1. monoclinic hafnium oxide (space group P2_1/c), nearest-neighbor V_Hf–V_O pair, charge -3, spin 1/2, on the O site with 3 Hf at a mean 2.08 Å, about C1 symmetry, nucleus: O with 2 Hf at 1.93 Å, 3.74 Å from the atom with the most spin: HSE06 net p spin on the atom (in its PAW sphere) 0.005 electrons
2. α-quartz silica (space group P3_221), vanadium incorporated on the silicon sublattice, charge 0, spin 1/2, about C2 symmetry, nucleus: O with 1 Si at 1.61 Å and 1 V at 1.77 Å, 1.77 Å from the atom with the most spin, mean of 2 alike: HSE06 net p spin on the atom (in its PAW sphere) 0.006 electrons